We ran HSE06 on a (010) film of TaRu (about 10 Å thick, with Co for the outermost Ru) (remark: doubtful) and found that its vacuum work function is 4.99 eV.

We ran PBEsol on a film, in (110) orientation, of intermetallic HfAuAg (approximately 8 Å thick, with Cu on the outermost Ag sites) and found that its vacuum work function is 4.36 eV.